Computed values

| Formula | System | Functional | Remark | Nuclear quadrupole coupling constant C_Q of ¹⁷O [MHz] | η (EFG) |
|---|---|---|---|---|---|
| amorphous form of InGaZnO4 | O atom (neighbours Ga at 1.89 Å (which has 4 O), Zn at 2.05 Å (3 O), In at 2.18 Å (6 O), Zn at 2.23 Å (4 O); 3.64 Å from the defect) at an O vacancy holding one H (charge +1; as H on metal; the missing O was bonded to 2 Ga and 1 Zn; nearest metals Ga at 1.8 Å, Zn at 2.0 Å, Ga at 2.8 Å, Zn at 3.2 Å and In at 3.3 Å) | HSE06 on r2SCAN geometries | such values missed their lab check; a learned potential made the glass | 2.44 | 0.85 |